Calculated properties

crystal & space group & theory & remark & result \\
\hline
R-3c Al2O3(01-12) on I-42d SiO2(001) & - & r2SCAN+rVV10 & - & shortest interatomic distance across the interface 1.68 angstrom; interface dipole Δ -2.17 eV \\
β-In$_{0.5}$Ga$_{1.5}$O$_{3}$/β-Al$_{0.75}$In$_{0.25}$GaO$_{3}$ interface on a (−201) β-In$_{0.25}$Ga$_{1.75}$O$_{3}$ substrate & - & a dielectric-dependent hybrid+SOC & this method failed a lab check: barrier for holes & valence-band offset (first layer minus the second layer) 0.175 eV \\
Zr3Re3OsBe2 & P4322 & r²SCAN & - & mean atomic volume 15.9 A^3/atom \\
monolayer MoSe2 on TiN(110) & - & r2SCAN+rVV10 with HSE06 band edges & this method failed a lab check: a barrier's change between two contacts, against spectra & n-type SBH 0.441 eV; p-type SBH 1.36 eV \\
Ba$_{2}$SnO$_{4}$ (001) [I4/mmm] covered by KMgF$_{3}$ (100) [Pm-3m] & - & r2SCAN+rVV10 with HSE06 band edges & - & valence-band offset (film minus the substrate) -3.70 eV; conduction-band offset (film minus the substrate) 1.67 eV \\
Fe (111) [Im-3m]/BAs (111)A [F-43m], coincidence cell 3 & - & r2SCAN+rVV10 & - & shortest interatomic distance across the interface 1.96 angstrom; interface dipole Δ 0.0339 eV \\
W (110) coating on LiTaO$_{3}$ (11−20) & - & r2SCAN+rVV10 with HSE06 band edges & - & n-type SBH 1.27 eV \\
InAlN2 & Pna21 & HSE & - & HSE06 Fermi surface complexity factor for electrons 1; effective mass m* of electrons along the axis of smallest mass from the HSE06 hybrid functional 0.23 m_0; HSE06 conduction-band effective mass in the heavy-mass direction 0.26 m_0; minimum vertical separation between the two lowest conduction bands near the CBM (HSE06) 2.62 eV; assured electron Fermi-surface complexity factor N$_{v}$*K* at the HSE06 level 1; assured m*$_{DOS}$,e (HSE06) 0.23 m_0 \\
PbTiO$_{3}$ (100) [P4mm] covered by CaSnO$_{3}$ (010) [Pnma] & - & r2SCAN+rVV10 with HSE06 band edges & - & valence-band offset (film minus the substrate) -1.50 eV; conduction-band offset (film minus the substrate) -0.153 eV \\
CdCl$_{2}$ (0001) [R-3m]/YSF (0001) [P6$_{3}$/mmc] & - & r2SCAN+rVV10 & - & work of interfacial separation 0.412 J/m2; shortest interatomic distance across the interface 2.41 angstrom; interface dipole Δ -0.0352 eV \\
AlF$_{3}$ (10-14) [R-3c]/ZnF$_{2}$ (110) [P4$_{2}$/mnm] & - & r2SCAN+rVV10 & - & work of interfacial separation 1.47 J/m2; shortest interatomic distance across the interface 1.76 angstrom; interface dipole Δ 1.86 eV \\
K (100) [Im-3m]/NaF (100) [Fm-3m] & - & r2SCAN+rVV10 & this method failed a lab check: work of separation & work of interfacial separation 0.0939 J/m2 \\